| crystal | system | method | remark | cut-off frequency below which phonon modes account for 50% of the lattice heat conduction [THz] | MFP below which phonons contribute 50% of the lattice thermal conductivity [nm] |
|---|---|---|---|---|---|
| Si | substitutional chromium, neutral, 2 unpaired electrons, 1e20 defects/cm³, 300 K, relaxation-time approximation | PBEsol (partly with r2SCAN force constants) + T-matrix and Boltzmann transport | the same calculation in r2SCAN missed its lab check; leaves out scattering by the defect's spin or reorientation; from a small supercell, whose images affect the defect strongly | 1.4 | 1500 |